Computed values

formula  system  functional  remark  result
amorphous Si40O40N18C10H14 cell representing SiOCN with 11 at.% H  reaction Si-C + HCl → Si-Cl + H-C of one molecule with one Si-C bond, saddle-point configuration for a single 1.98 Å bond chosen for a low saddle-point energy, nearest neighbours 3 O and 1 C for the attacked Si, 2 H and 2 Si for the leaving C, angles to the bond at the latter 101°, 102° and 140°  r2SCAN+rVV10  the glass is a bond-switching model; a higher saddle may lie on the way  Bader effective charge of the Si being attacked 3.16 e; net Bader charge on the departing C -0.82 e; q_Bader(Cl of the molecule) -0.78 e; transferred-H Bader charge 0.04 e
hydrogenated amorphous silicon carbide (SiC:H) with 42% H (modelled as Si40C44H60)  reaction Si-H + CH3OH → Si-OCH3 + H2 of one molecule with one Si-H bond, at one 1.5 Å bond picked for a low transition state and for a low product, with the attacked Si bonded to 1 H and 3 C, and the leaving H to 1 Si, with the molecule beside it, before it reacts  r2SCAN+rVV10  the glass is a bond-switching model  Bader effective charge of the Si being attacked 2.71 e; net Bader charge on the departing H -0.67 e; q_Bader(O of the molecule) -1.17 e; transferred-H Bader charge 0.59 e